otherwise clean AlAs(110) surface, reaction C2H5* + H* → C2H6(g) (recombinative desorption) at two top atoms that face each other across a trough (Al-C2H5 and As-H), surface cell area 1.36 nm² by RPBE//r2SCAN+rVV10 (remark: not checked against measurements) → ΔE_rxn (separated products) -0.99 eV, reaction energy with products still adsorbed -0.78 eV, desorption energy of the gas-phase product -0.20 eV
β-Si3N4(0001) with a mixed termination of 6.0 OH nm⁻² and 6.0 NH nm⁻², etch step (*N)2(*NH)Si(OH) + HF(g) + NH3(g) → (*N)2(*NH)SiF + H2O(g) + NH3(g) (HF replacing OH, with NH3 as the proton's relay), 1.50 nm² supercell by HSE06-D3(BJ)//r2SCAN+rVV10 (remark: not checked against measurements; the surface is metastable, as it has a lower form) → reaction energy from separated reactants to separated products -0.26 eV, reaction energy from separated reactants to adsorbed products -1.33 eV, desorption energy E_des of both gas-phase products 1.06 eV
the reaction HCOOH* → COOH* + H* on Rh(111) precovered with 1.3 (Cp) per nm², 1.57 nm² cell by r2SCAN+rVV10//rev-vdW-DF2 (remark: not checked against measurements; the slab's lower magnetic state isn't used) → reaction energy for separately adsorbed reactants and products -0.88 eV
reaction Ti(CH3)2(Cp)* → Ti(CH3)(Cp)* + CH3* on Si/Ti-terminated C54-TiSi2(131) (axes a < b < c) by r2SCAN+rVV10//rev-vdW-DF2 (remark: this method puts whole depositions too far uphill) → reaction energy for separately adsorbed reactants and products -0.50 eV